DFT-r2SCAN gives tetragonal Pt2SeS (space group P4/mmm, No. 123) a near-Fermi-level density of states (DOS, window half-width ≈ 0.2 eV) of 0.473 states/eV per atom and a mean magnitude of the group velocity on the Fermi surface of 11.12 10⁵ m/s.
revTPSS gives trigonal Ti3TaSn2 (space group P-3m1, No. 164) a near-Fermi-level density of states (DOS, window half-width ≈ 0.2 eV) of 0.746 states/eV per atom.